Simulation summary

Calculations on polar o-Hf0.5Zr0.5O2 with 6.25% of the cations replaced by Ge (film orientation (001), -2% biaxial strain, Hf15Zr15Ge2O64 simulation cell, one quasi-random structure) with r²SCAN+rVV10 yield a mean Born dynamical charge of Ge of 4.44 e, a mean Born dynamical charge of Hf of 5.24 e, a mean Born dynamical charge of Zr of 5.32 e and a mean Born dynamical charge of O of -2.61 e.